First-principles data

formula	space group	system	method	remark	result
stannite Cu2CdSiTe4	I-42m	Re substituting for Cd, 1 in 4	MS0	doubtful: it includes the strain energy of another functional's geometry	substitution energy E_sub 4.23 eV
Co6Cu	C2/m	(001) surface, 14.7 Å film	PBEsol+DMFT	-	maximum long-time d-shell magnetic moment in the paramagnetic phase 1.235 μ_B; largest instantaneous d-shell magnetic moment 1.756 μ_B; quasiparticle mass enhancement 1/Z 2.700
MgC₂	#136	-	TPSS	-	calculated largest eigenvalue gap in the neighborhood of the Fermi level 2.697 eV; calculated E_gap (HOMO-LUMO) 2.697 eV
CaY₂Te₃	#164	neutral V_Te center (next to 6 Y), calculated in a cell of 24 atoms	MS0	-	mean density of states in a window of roughly ±0.4 eV centred on EF 0.481 states/eV per atom
Cd2Hg3S3Se2	Imm2	(010) surface, 4.2 Å film	hybrid DFT (HSE06)	-	mean nearest-neighbour (NN) spacing 2.492 Å; film thickness t from the outermost nuclear positions 3.050 Å; shortest interatomic distance d_min 2.461 Å
HPbOI	#62	Sb_Pb center, 12.5% Sb-doped	hybrid DFT (HSE06)	-	calculated largest eigenvalue gap in the neighborhood of the Fermi level 1.594 eV; calculated E_gap (HOMO-LUMO) 1.591 eV; total spin moment ms of the cell 1 μ_B; largest single-site spin moment (m_max) 0.180 μ_B
triclinic CaGe₂O₅	-	Mo_Ge center (site 2 of 3), 1 of 12 replaced	DFT (r2SCAN)	-	substitution energy E_sub -0.38 eV
Na₅InS₄	#11	-	DFT (r2SCAN)	-	cell parameter a 6.768 Å; b 8.767 Å; c 7.822 Å
YPt₂Ge	#194	-	PET-OMat-S (machine-learned potential)	-	c44 54.13 GPa; VRH Poisson's ratio 0.352; aggregate compressional wave velocity VP 4.026 km/s; S-wave velocity of the polycrystalline material 1.925 km/s; ΘD (elastic) 241.6 K
BaPtNiAl₅	#44	(100) surface plane, slab thickness = 10.3 Å	SOGGA	-	electron work function 3.76 eV
Cr4N	Fdd2	(010) surface, 9.2 Å film	DFT (PBEsol)	-	mean nearest-neighbour (NN) spacing 1.892 Å; film thickness t from the outermost nuclear positions 8.008 Å; shortest interatomic distance d_min 1.827 Å
SrNbB₄	#65	-	PBEsol+DMFT	-	maximum long-time d-shell magnetic moment in the paramagnetic phase 0.061 μ_B; largest instantaneous d-shell magnetic moment 1.670 μ_B; quasiparticle mass enhancement 1/Z 1.027
CsTiSeS₂	#2	(100) surface plane, slab thickness = 5.4 Å	GAM	-	CBM depth below vacuum 3.58 eV
InAlSb2	P-4m2	(100) surface, 20.2 Å film	DFT (r2SCAN)	-	surface energy 0.53 J/m^2
Fr₂TaOCl₅	#107	-	hybrid DFT (HSE06)	-	cell parameter a 7.310 Å; c 11.24 Å
In3AlP3As	Pmm2	-	DFT (r2SCAN)	-	calculated largest eigenvalue gap in the neighborhood of the Fermi level 1.213 eV; calculated E_gap (HOMO-LUMO) 1.213 eV